{"compound": "amorphous mixed oxide of indium, gallium and zinc in the atomic proportions 2:1:1", "system": "O atom (neighbours Zn at 1.99 Å (which has 4 O), Zn at 2.04 Å (4 O), In at 2.11 Å (4 O), In at 2.23 Å (6 O)), non-defective cell, melt-quench realization 8", "method": "HSE06 ΔSCF on r²SCAN geometries", "remark": "not checked against measurements; a learned potential made the glass", "O 1s core-level binding energy shift relative to the O average in the defect-free film [eV]": 0.62}
{"compound": "Si atom inserted into amorphous Pd80Si20", "system": "inserted into the largest voids, then relaxed, average over sites", "method": "r2SCAN meta-GGA", "remark": "not checked against measurements; a learned potential made the glass; some hops end in hardly any well", "insertion energy at the transition state of the easiest hop, with respect to bulk Si [eV]": -0.53}
{"compound": "Zn and Ti co-doped wurtzite AlN (8.33% and 8.33% of cation sites, respectively)", "system": "(0001) film under 0% biaxial strain, one quasirandom Al40Zn4Ti4N48 supercell, lowest of the unconstrained polarization-reversal paths found, 48 f.u. reversed", "method": "r²SCAN+rVV10", "volume per cation at the transition state [Å³]": 21.56, "c/a ratio at the saddle point": 1.612, "calculated band gap E_g (at the transition state) [eV]": 1.99}
{"compound": "P at the coincidence-site interface formed by Ir(111) and wurtzite-type AlN(000-1) with N termination", "system": "areal solute density 1/0.77 nm⁻², commensurate 4:3 surface cells, θ = 30°, ε(AlN) = 1%, 1%", "method": "r2SCAN meta-GGA", "remark": "this method missed its lab check; an idealized interface, with no sites tried inside the AlN; the fracture surfaces are metastable", "Rice-Wang ΔW_sep per solute, solute retained on the cleaved Ir surface (< 0 embrittling) [eV]": -1.90, "W_sep(segregated) − W_sep(clean), solute on the Ir free surface [J/m²]": -0.40}
{"compound": "gaseous InCl3(OH2)", "system": "name: aquatrichloroindium", "method": "binary-encounter-Bethe (BEB) theory on Hartree-Fock orbitals with an ωB97M-V threshold", "remark": "this method missed its lab check", "peak total electron-impact ionisation cross-section [Å²]": 15.0}
{"compound": "CH3CH(CH)NCHCNC(CH3)CH3* fragmentation step giving CH3C(CH3)NCCHN* + CH3CHCH* on a CoSi2(110) slab with an Co/Si mixed termination", "method": "rev-vdW-DF2", "remark": "not checked against measurements", "ΔE of reaction with adsorbates at infinite separation [eV]": -0.40}
{"compound": "bare monoclinic HfO2(-111)", "system": "surface O atom (bonded to H and 2 Hf; 0.1 Å above the adsorbate-free surface's top heavy atom) beside reacted CF3COOH (split into C2F3O2 (on Hf) and H (on O)), coverage 0.76 per nm²", "method": "r²SCAN ΔSCF on r²SCAN+rVV10 geometries", "remark": "its lab check passed, but had no case like this; other products may be lower", "BE(O 1s) relative to E_vac of the surface prior to adsorption (single-line experimental calibration) [eV]": 537.15, "XPS chemical shift of O 1s from the substrate component [eV]": 1.66, "O 1s initial-state shift vs. the substrate line [eV]": 0.49, "final-state component of the O 1s CLS (referenced to the substrate line) [eV]": 1.17}
{"compound": "oxidation by aqueous H2O2 of the Si–Si bond in silicon modeled as a SiF3–SiH(SiH3)2 cluster", "system": "3 extra explicit H2O, [etchant] = 1 M, multistep oxidation pathway", "method": "r²SCAN-D4/SMD//B3LYP-D4", "remark": "this method missed its lab check; the change with temperature is unreliable", "lg(k/s⁻¹) per bond from Eyring theory at 80 °C and c(etchant) = 1 mol/L": 7.4}